{"formula": "LaRu2GeSi", "sg": "I4mm, no. 107", "case": "biaxial ε∥ = +0.75%, (001) plane", "xc": "PET-MAD-S 1.6 (machine-learned potential)", "volume [Å3/atom]": 19}
{"formula": "V4Ta5", "sg": "I4/mmm, no. 139", "xc": "GAM", "near-Fermi-level density of states (DOS, window half-width ≈ 0.2 eV) [states/eV per atom]": 1.567}
{"formula": "mu-phase Ta6Ni7", "xc": "N12", "volume [Å3/atom]": 13}
{"formula": "HfPdAgAl", "sg": "P-43m", "xc": "DFT (r2SCAN)", "mass density [g/cm³]": 10.28, "average distance from each atom to its closest neighbor [angstrom]": 2.768, "cell length a [angstrom]": 6.474}
{"formula": "Cs4HClBr2", "sg": "P2/m, no. 10", "xc": "r2SCAN-L", "remark": "doubtful", "mh* (harmonic average over directions) [m0]": 4.042}
{"formula": "HfCuPb", "sg": "Pnma, no. 62", "case": "biaxial ε∥ = -2%, (100) plane", "xc": "DFT (r2SCAN)", "cell length a [angstrom]": 7.004, "b-axis lattice constant [angstrom]": 3.920, "unit cell dimension c [angstrom]": 8.284, "mass density [g/cm³]": 13.12, "average distance from each atom to its closest neighbor [angstrom]": 2.664, "shortest Hf nearest-neighbour distance [angstrom]": 2.822}
{"formula": "In5GaAs2Sb4", "sg": "Pm, no. 6", "xc": "PET-OMAD-S (machine-learned potential)", "formation energy from the elements [eV/atom]": 0.0}
{"formula": "Ge7Si", "sg": "P-4m2, no. 115", "case": "+1% [100] uniaxial strain", "xc": "DFT (r2SCAN)", "remark": "without LO-TO splitting", "maximum zone-center phonon frequency (no LO-TO splitting) [cm-1]": 397}
{"formula": "FeSi2", "sg": "C2/m, no. 12", "xc": "DFT (r2SCAN)", "bulk modulus B0 [GPa]": 183, "experimental value": "FeSi2 (Cmce): bulk modulus 243.5 GPa"}
{"formula": "Ag4MoTe4", "sg": "I-42m, no. 121", "xc": "vdW-DF-C09", "remark": "doubtful: it includes the strain energy of another functional's geometry", "formation energy from the elements [eV/atom]": 0.3}
{"formula": "V8N", "sg": "P42/mnm", "xc": "optB88-vdW", "remark": "doubtful: it includes the strain energy of another functional's geometry", "formation energy from the elements [eV/atom]": -0.4}
{"formula": "GeSeS", "sg": "P4/mbm", "xc": "DFT (r2SCAN)", "formation energy from the elements [eV/atom]": 0.1}